DFT results

[GGA-PBE] PtPd₂NiSi₂ (P4̄m2), -0.75% biaxial strain in the (100) plane: density of electronic states g(E) within roughly 0.2 eV on either side of the Fermi level = 0.478 states/eV per atom
[PET-OMat-S (machine-learned potential)] TiVO4 (Pc), -1.5% biaxial strain in the (010) plane: E_strain = 4.205 meV per atom, average in-plane stress (tensile positive) = -4.297 GPa
[r²SCAN] Sn₃N₄ (I4̄3d): crystallographic density D_x = 6.558 g cm⁻³, ⟨d_NN⟩ = 2.054 Å, unit cell dimension a = 7.474 Å, minimum pair distance r_min around Sn sites = 2.054 Å; vs expt.: Sn3N4 (γ, spinel, Fd-3m): density 7.42 g/cm³
[GGA-PBEsol] TiSnSe₄ (I4̄m2): ΔH_f = -0.51 eV atom⁻¹
[GGA-PBE] ZnCu₂ (I4/mmm), +1% biaxial strain in the (001) plane (remark: without LO-TO splitting): highest Γ-point phonon frequency = 187 cm^-1
[PBE+D4] KBiO2 (R-3m): stiffness matrix element C13 = 40.40 GPa, stiffness matrix element C33 = 106.7 GPa, stiffness matrix element C44 = 34.27 GPa, Hill-averaged Poisson ratio = 0.266, aggregate compressional wave velocity V_P = 4.320 km/s, polycrystalline shear wave velocity = 2.439 km/s
[GGA-PBE] RbAgSe (I4/mmm): CBM effective mass = 0.42 mₑ
[GGA-PBE] Ta₂IrAl (Pmmm) (remark: doubtful: it includes the strain energy of another functional's geometry): ΔH_f = -0.41 eV atom⁻¹